Calculated properties

crystal; symmetry; case; method; result
Cl4 Si1; I-43m; at 1 GPa; G0W0+BSE; "binding energy of the lowest zero-momentum exciton 2.523 eV; lowest dipole-allowed exciton energy 8.008 eV; index of refraction at 589 nm (excitons included) 1.605"
ordered In0.2Ga0.8P0.6Sb0.4; Imm2; -; r2SCAN; V/N 24.5 Å^3/atom